{"compound": "tin substituting for indium together with added hydrogen near the amorphous HfO2/amorphous In2O3 interface", "system": "3.0 Å into the amorphous In2O3 from interface 1", "method": "HSE06", "remark": "one site in one model; includes a wider rearrangement of the stack; not checked against measurements", "binding energy (positive if bound) relative to interstitial H 4.9 Å into the amorphous In2O3 (Fermi level at the VBM of amorphous In2O3) [eV]": -0.32, "binding energy (positive if bound) relative to interstitial H 4.9 Å into the amorphous In2O3 (Fermi level at mid-gap of amorphous In2O3) [eV]": -0.32}